First-principles data

[DFT-LDA] InCu3Au (Imma), (001) face, 12.7 Å thick layer: near-Fermi-level density of states (DOS, window half-width ≈ 0.2 eV) = 0.280 states/eV per atom
[HLE17] In2Ag3Au3 (P3m1), (11-20) face, 7.4 Å thick layer: near-Fermi-level density of states (DOS, window half-width ≈ 0.2 eV) = 0.309 states/eV per atom
[HSE06 hybrid DFT] GaIn4As3Sb2 (R3m), (11-20) face, 4.4 Å thick layer: ionisation energy = 5.4 eV
[r2SCAN+D3(BJ)-ATM] MoVC2 (P-3m1), (10-10) surface, 7.4 Å film: vacuum work function = 4.6 eV
[TASK] Mo6Nb (R-3m), (0001) face, 12.7 Å thick layer: vacuum work function = 3.5 eV
[HSE06 hybrid DFT] Zr6C2N (P42/mnm), (101) surface, 9.5 Å film (remark: doubtful: it includes the strain energy of another functional's geometry): γ_surf = 2.5 J/m²
[r2SCAN meta-GGA] Sn3SiGe2N8 (Cm): bulk modulus K = 214 GPa
[CAM-B3LYP] Cd5HgTe6 (P31m) (remark: doubtful: it includes the strain energy of another functional's geometry): mixing energy relative to HgTe and CdTe in the P63mc structure = 0.888 meV/atom